Calculated properties

Task: estimate the r²SCAN+rVV10 result for orthorhombic AlInN2 (010) [wurtzite (10-10)] grown on tetragonal Tb2O2Te (101).
Answer: interfacial work of separation 1.30 J/m2, shortest nearest-neighbor distance across the interface 2.18 Å and interface dipole 1.36 eV

Q: What does r²SCAN+rVV10 with HSE06 band edges give for lorándite TlAsS2 (001)/cubic BaSnO3 (100)?
A: The ΔE_v (TlAsS2 relative to BaSnO3) is 1.42 eV and the ΔE_c (TlAsS2 relative to BaSnO3) is 0.995 eV.

Q: What does r²SCAN+rVV10 give for cubic ZnSe (110) grown on SiO2 (100) [P41212]?
A: The shortest nearest-neighbor distance across the interface is 1.84 Å.

Task: estimate the r²SCAN+rVV10 with HSE06 band edges result for Au (111)/Y2Si2O7 (111).
Answer: E_c − E_F at the interface 3.36 eV

Q: What does r²SCAN+rVV10 with HSE06 band edges give for InOCl on SiH (remark: this method failed a lab check: barrier for holes)?
A: The ΔE_v (SiH relative to InOCl) is 3.17 eV.

Q: What does r²SCAN+rVV10 give for tetragonal MoO2 (101) grown on wurtzite-derived Zn2PN3 (100), coincidence cell 2 (remark: this method failed a lab check: work of separation)?
A: The interfacial work of separation is 1.97 J/m2.

Task: estimate the r²SCAN+rVV10 result for Co (0001)/ZrN (110).
Answer: interfacial work of separation 3.28 J/m2, effective work of adhesion min(W_sep, 2γ_metal) 3.28 J/m2, contact angle (CA) 73.4 deg and interlayer distance at the interface 2.17 Å

Q: What does r²SCAN+rVV10 give for tetragonal BaTe3 (100) grown on trigonal Mg4Ta2O9 (0001)?
A: The interfacial work of separation is 0.315 J/m2, the shortest nearest-neighbor distance across the interface is 2.92 Å and the interface dipole is 0.204 eV.

Task: estimate the r²SCAN+rVV10 result for orthorhombic YF3 (010) grown on orthorhombic Rb2P3 (111).
Answer: interfacial work of separation 0.303 J/m2, shortest nearest-neighbor distance across the interface 2.75 Å and interface dipole 0.867 eV

Q: What does r²SCAN+rVV10 give for cubic Ir (100) grown on chalcopyrite MgGeAs2 (001)?
A: The shortest nearest-neighbor distance across the interface is 2.47 Å and the interface dipole is 0.649 eV.

Q: What does r²SCAN+rVV10 with HSE06 band edges give for orthorhombic LiC (011)/hexagonal BN (0001), coincidence cell 2?
A: The ΔE_v (LiC relative to BN) is 0.576 eV and the ΔE_c (LiC relative to BN) is -0.297 eV.

Q: What does r²SCAN+rVV10 with HSE06 band edges give for Cmcm Pd3Te2(110) on Pmn21 AgCd2GaS4(010) (remark: this method failed a lab check: a barrier's change between two metals on one substrate)?
A: The E_c − E_F at the interface is 1.23 eV and the E_F − E_v at the interface is 1.00 eV.